DFT results

PBEsol+D3(BJ) gives H₁₂CuSnN₂O₆ (P1̄) (under biaxial strain of -1.5% in the (100) plane) a net spin moment of 0.05 Bohr magnetons per atom.
PBE predicts that Fe₂Mn (P3̄m1) ((0001)-plane biaxial strain: +1.5%, cell clamped out of plane) has a net spin moment of 1.71 Bohr magnetons per atom.